{"compound": "CoPtO₂ delafossite", "method": "RPBE + Boltzmann transport", "remark": "the same calculation in r2SCAN missed its lab check", "ρa(373 K), phonon-limited [uOhm cm]": 4.10, "phonon-limited electrical resistivity along c at 373 K [uOhm cm]": 939, "orientationally averaged phonon-limited resistivity at 373 K [uOhm cm]": 6.14}